Formula  Space group  Case  Method  Remark  Result
Ta-Ru compound Ta5Ru  -  slab model of the (010) surface, film thickness ~14 Å, {110}-oriented with respect to the parent cubic axes, Hf in place of the outermost Ta  MS-B86bl  -  density of states within about 0.2 eV of the Fermi level 1.171 states/eV per atom
Au7Sb3 (gold antimonide)  C2/m, monoclinic  -  PET-OMAD-S (machine-learned potential)  -  bulk modulus 117 GPa
Al4Zr2C5 (aluminum zirconium carbide)  R-3m, rhombohedral  iron atom occupying an aluminum lattice site (FeAl) (site 2 of 2), 1/12 substitution  PBEsol  -  density of states within about 0.4 eV of the Fermi level 0.177 states/eV per atom
BaSrCa2Pt  P4/mmm  neutral B interstitial, 30-atom cell, from the pure elements  rMS-RPBEl  doubtful: it includes the strain energy of another functional's geometry  formation energy 1.55 eV
CuI2Cl  P21/m, monoclinic  -  r2SCAN  -  mean distance from Cl to its 2 nearest neighbours 2.360 Å
Ba2Pb4HfO8 (barium lead hafnium oxide)  I4/mmm, tetragonal  -  WC  doubtful: it includes the strain energy of another functional's geometry  energy of mixing from Ba6HfO8 and Pb6HfO8 in the Fm-3m structure -13.24 meV/atom
Pt-Cu-Al compound PtCu2Al  F-43m, cubic  (1 1 0) face, 4.2 Å thick film  HSE12s  doubtful  density of states within about 0.2 eV of the Fermi level 0.296 states/eV per atom
NbSe2IBr  P-1, triclinic  -  rVV10  -  mean electron effective mass 1.04 electron masses